Computed values

| Crystal | Space group | System | Theory | Remark | Result |
|---|---|---|---|---|---|
| In2FeBiO6 | R3 | at 600 kelvin | r²SCAN+U | - | third-order force as a percentage of the second-order force for classical thermal displacements 23; percent 4-phonon contribution to τ⁻¹ of heat-carrying phonons 12; coherence contribution to lattice thermal conductivity in percent 30 |
| nickel cobalt cyclotetraphosphate (NiCoP4O12) | C2/c | - | r²SCAN+U | - | centroid of the Ni-projected phonon DOS 224 1/cm; centroid of the Co-projected phonon DOS 197 1/cm; centroid of the P-projected phonon DOS 644 1/cm; centroid of the O-projected phonon DOS 537 1/cm |
| Bi2Y2O7 | Cm | - | r2SCAN meta-GGA | - | electron Fröhlich coupling constant 4.95; polaronic binding energy of a conduction electron 219 meV; hole Fröhlich coupling constant 5.26; hole polaron binding energy 231 meV; average energy of the polar longitudinal-optic modes 40 meV |
| In2SeS | P3m1 | - | r²SCAN with spin–orbit coupling | The undoped crystal's own electrons and holes change the coefficient by 10 μV/K or more up to 10¹⁸ per cm³ at 900 K, and the second set's often at heavier doping and lower temperature too. Those values hang on the gap, and on giving electrons and holes the same relaxation time. r2SCAN usually makes a gap too narrow. HSE06 gives these bands a gap of 1.04 eV | undoped Seebeck coefficient at 600 K in the density-of-states scattering model -653 μV K⁻¹; undoped Seebeck coefficient at 900 K in the density-of-states scattering model -437 μV K⁻¹ |
| V3Ca2O8 | C2/m | - | r²SCAN+U and HSE06 | - | highest infrared-active longitudinal optical mode frequency 849 1/cm |
| HfW2O8 | P213 | - | r2SCAN meta-GGA | - | C11 161 GPa; C12 74.4 GPa; C44 29.5 GPa |
| HfIn3F7 | Cm | conduction electrons | r²SCAN with spin–orbit coupling | - | absolute Seebeck coefficient S(T = 300 K) at doping level N = 1e+18 cm⁻³ -530 μV K⁻¹; absolute Seebeck coefficient S(T = 300 K) at doping level N = 1e+19 cm⁻³ -332 μV K⁻¹; absolute Seebeck coefficient S(T = 300 K) at doping level N = 1e+20 cm⁻³ -144 μV K⁻¹; absolute Seebeck coefficient S(T = 300 K) at doping level N = 1e+21 cm⁻³ -33 μV K⁻¹ |
| Ga2CoSe4 | I-4 | - | r²SCAN and PBEsol+U | - | C16 0.1 GPa |
| Ca5N2Se2 | C2/m | - | r2SCAN meta-GGA | - | highest lattice vibrational frequency 494 1/cm; highest Γ-point LO phonon wavenumber 489 1/cm; DOS-weighted average phonon frequency ω_av 211 1/cm; θ_D (from mean phonon frequency) 406 K; widest gap in the phonon density of states 0 1/cm; zero-point energy 39.3 meV atom⁻¹ |
| Ge3Sb4O12 | I-43d | - | r2SCAN meta-GGA | - | root-mean-square displacement of Ge along one axis at 0 K 0.037 Å; root-mean-square displacement of Sb along one axis at 0 K 0.035 Å; root-mean-square displacement of O along one axis at 0 K 0.063 Å |
| La2LiSbO6 | P21/c | - | r2SCAN meta-GGA | - | highest lattice vibrational frequency 668 1/cm; highest Γ-point LO phonon wavenumber 668 1/cm; DOS-weighted average phonon frequency ω_av 322 1/cm; θ_D (from mean phonon frequency) 618 K; widest gap in the phonon density of states 24 1/cm; zero-point energy 59.9 meV atom⁻¹ |
| LaP2 | Cc | electrons | r²SCAN with spin–orbit coupling | The undoped crystal's own electrons and holes change the coefficient by 10 μV/K or more up to 10¹⁸ per cm³ at 900 K, and the second set's often at heavier doping and lower temperature too. Those values hang on the gap, and on giving electrons and holes the same relaxation time. r2SCAN usually makes a gap too narrow. HSE06 gives these bands a gap of 1.02 eV | absolute Seebeck coefficient S(T = 300 K) at doping level N = 1e+18 cm⁻³ -439 μV K⁻¹; absolute Seebeck coefficient S(T = 300 K) at doping level N = 1e+19 cm⁻³ -245 μV K⁻¹; absolute Seebeck coefficient S(T = 300 K) at doping level N = 1e+20 cm⁻³ -86 μV K⁻¹; absolute Seebeck coefficient S(T = 300 K) at doping level N = 1e+21 cm⁻³ -36 μV K⁻¹ |
| NbMoO4 | Cmmm | - | r²SCAN+U | - | formation energy per atom -2.58 eV/atom |
| AlGaZnTe3Se | P1 | - | HSE06 with spin–orbit coupling | - | undoped Seebeck coefficient at 900 K -174 μV K⁻¹ |
| SnAg2BaS4 | I222 | - | r2SCAN meta-GGA | - | highest lattice vibrational frequency 368 1/cm; highest Γ-point LO phonon wavenumber 368 1/cm; DOS-weighted average phonon frequency ω_av 157 1/cm; θ_D (from mean phonon frequency) 301 K; widest gap in the phonon density of states 56 1/cm; zero-point energy 29.1 meV atom⁻¹ |
| C14 Mg2Lu | P63/mmc | - | r2SCAN meta-GGA | - | plasma energy ħω_p 4.0 eV; ⟨v_F²⟩^(1/2) 0.43 ×10⁶ m/s; Fermi-level density of states g(E_F) summed over spin 0.79 per eV per atom; λ 0.32; transport EPC parameter 0.33; median phonon energy weighted by α_tr²F(ω)/ω 8.9 meV |
| OsTb6I10 | P-1 | at 600 kelvin | r²SCAN+rVV10 | - | κ_L along a 0.47 W m-1 K-1; lattice thermal conductivity along [010] 0.39 W m-1 K-1; lattice thermal conductivity along the c axis 0.38 W m-1 K-1 |
| Ca2SrS3 | Immm | at 300 kelvin | r2SCAN meta-GGA | - | a-axis lattice thermal conductivity of a single 100 nm grain 6.5 W m-1 K-1; b-axis κ_ph within one 100 nm crystallite 6.1 W m-1 K-1; lattice thermal conductivity along the c axis within a single 100 nm grain 4.4 W m-1 K-1 |
| silver diphosphide (AgP2) | P21/c | - | HSE06 with spin–orbit coupling | - | intrinsic charge-carrier density (n_i, 600 K) 2.5e+14 per cm³; intrinsic charge-carrier density (n_i, 900 K) 3.2e+16 per cm³ |
| YAgOTe | P4/nmm | - | r2SCAN meta-GGA | - | formation energy per atom -2.04 eV/atom |
| Sr2YTaO6 | P21/c | - | r2SCAN meta-GGA | - | root-mean-square displacement of Sr along one axis at 0 K 0.042 Å; root-mean-square displacement of Y along one axis at 0 K 0.033 Å; root-mean-square displacement of Ta along one axis at 0 K 0.027 Å; root-mean-square displacement of O along one axis at 0 K 0.060 Å |
| melilite-type Be2Ho2SiO7 | - | - | r2SCAN meta-GGA | - | first-neighbor distance r(Be–O) 1.56 Å; first-neighbor distance r(Si–O) 1.63 Å; first-neighbor distance r(Ho–O) 2.24 Å |
| AlZr3O | Cmcm | - | r2SCAN meta-GGA | - | room-temperature resistivity 38.0 micro-ohm cm |
| SrTeS3 | Pna21 | - | r²SCAN and r²SCAN+rVV10 | - | static dielectric constant ε_0 13.7 |